DFT results

Task: estimate the GW (G₀W₀@r²SCAN) result for a (100) slab of InAl2P2Sb (I-4m2) (4.1 Å film).
Answer: calculated lowest direct band-gap energy E_dir 3.099 eV

Q: What does PET-OMat-S+D3(BJ) (machine-learned potential) give for a (001) slab of ScCrO3 (scandium chromite) (Pnma) (5.0 Å film) (remark: not the ground state)?
A: The E_surf is 2.0 J/m2.